With GGA-PBEsol, we obtain for substitutional rhenium (Re_Au) in bcc Au (1 in 32) a density of states N(E) averaged over approximately EF ± 0.4 eV of 0.354 states/eV per atom, a spin polarization around the Fermi energy of 6.12 %, a total spin moment per cell of 2.06 μ_B and a highest spin moment of any atom of 1.677 μ_B.
With TM, we obtain for oxygen-site chlorine (Cl_O) (site 1 of 3) in HfLa2O5 (space group C2/c) (10% Cl) a total spin moment per cell of 1 μ_B and a highest spin moment of any atom of 0.159 μ_B.
With r²SCAN+rVV10, we obtain for Co3Cu4(110) (space group Imm2) (10.1 Å film) a work function φ of 4.9 eV.
With N12, we obtain for a neutral scandium vacancy defect (Vac_Sc) (site 2 of 4) in ordered Sc0.625Al0.375N (space group P2/m) (32-atom cell) (remark: doubtful: the moment doesn't fit the electron count, so bands are partly filled on this k-mesh) a total spin moment per cell of 0.542 μ_B and a highest spin moment of any atom of 0.111 μ_B.
Calculations on Ru(11-20) (space group R-3m) (6.7 Å film) with LDA yield a work function φ of 4.8 eV. Experiment gives Ru (P63/mmc) a work function of 4.73 eV (contact potential difference).
With r²SCAN, we obtain for Nb5Ru3(110) (space group P4/mmm) (6.7 Å film) a density of states N(E) averaged over approximately EF ± 0.2 eV of 0.938 states/eV per atom.
With HSE06, we obtain for the (010) surface of In2Au2Sn (space group P21/m) (4.7 Å film) (remark: doubtful: it includes the strain energy of another functional's geometry) a surface energy per unit area of 0.6 J m⁻².
Calculations on a neutral aluminum vacancy defect (Vac_Al) in AlBiO4 (space group Cmmm) (24-atom cell) with rMS-RPBEl yield a total spin moment per cell of 3 μ_B and a highest spin moment of any atom of 0.508 μ_B.
Calculations on Pd4Ni2Pt3 (space group Fmm2) with GGA-PBEsol yield a total magnetic moment per atom of 0.4 μ_B/atom.
Calculations on zinc-site gallium (Ga_Zn) in TeZn (space group P6_422) (1 in 12) with r²SCAN (remark: doubtful) yield a total spin moment per cell of 0.333 μ_B and a highest spin moment of any atom of 0.066 μ_B.
Calculations on the (100) surface of Au2Ag (space group Pnma) (5.8 Å film) with EAM (force field) yield a surface energy per unit area of 1.2 J m⁻².
Calculations on germanium-site antimony (Sb_Ge) in GeO3Sn (space group P2_1/c) (1 in 8) with rVV10 yield an a of 6.577 angstrom, a lattice constant b of 9.009 angstrom, a lattice constant c of 6.104 angstrom, an avg. dopant–NN distance (4 neighbors) of 2.058 angstrom and a volumetric strain based on volume per atom of 0.135 %.
With r²SCAN, we obtain for InLaMgSr(110) (space group P4mm) (5.6 Å film) a surface energy per unit area of 0.7 J m⁻².
Calculations on the (001) surface of Mn2Ni4Zn3 (space group C2/m) (7.4 Å film) with r²SCAN yield a total magnetic moment per atom of 0.9 μ_B/atom.
Calculations on niobium-site titanium (Ti_Nb) in C3Hf2Nb (space group P-3m1) (1 in 4) with r²SCAN+rVV10+SOC yield a substitutional energy of -0.6 eV.
With r²SCAN, we obtain for CoIrSiTi(110) (space group F-43m) (6.3 Å film) (remark: not the ground state) a density of states N(E) averaged over approximately EF ± 0.2 eV of 0.443 states/eV per atom, a spin polarization around the Fermi energy of 9.18 % and a highest spin moment of any atom of 1.376 μ_B.